DFT results

| crystal | space group | system | theory | remark | result |
|---|---|---|---|---|---|
| CdTe (cadmium telluride) | - | pair made of Cl replacing Te and Ag replacing Cd (Cl_{Te}–Ag_{Cd}), charge 0, atom: Ag with 3 Te at 2.71 Å, part of the defect | DFT (r2SCAN) | - | ground-state Bader charge of Ag 0.14 e |
| single Ag interstitial in borosilicate glass containing four B per 15 Si atoms | - | charge -1, mean over cells' lowest sites | DFT (r2SCAN) | the glass is a bond-switching model | Bader charge on the Ag atom -0.24 e; M_tot 0.0 μ_B |
| Ag_i in amorphous La2Si2O7 | - | charge 0, mean over cells | DFT (r2SCAN) | a learned potential made the glass | q_Bader(Ag) at the starting point of migration 0.14 e; total spin magnetic moment at the initial NEB endpoint 1 μ_B; nearest-neighbor distance of Ag in the initial state of migration 2.35 Å; lattice strain energy of the amorphous network before the migration jump 0.24 eV |
| cubic ZrC (zirconium carbide) | Fm-3m | Ag_{i} migration | DFT (r2SCAN) | - | net Bader charge of the Ag atom in the transition state -0.11 e; magnetic moment of Ag at the transition state 0 μ_B; saddle-point relaxation volume 26.3 Å3; nearest silver-carbon distance at the transition state 2.00 Å; nearest silver-zirconium distance at the transition state 2.28 Å |
| cubic RuSi (ruthenium silicide) | Pm-3m | Ag diffusing by the vacancy mechanism, on Ru's site, paired with a vacancy of Ru | DFT (r2SCAN) | - | Bader charge of Ag in the lowest-energy configuration -0.31 e; μ(Ag) in the lowest-energy state 0 μ_B; defect relaxation volume in the ground state 2.2 Å3; d_min(Ag-Si) in the lowest-energy configuration 2.62 Å; d_min(Ag-Ru) in the lowest-energy configuration 2.88 Å |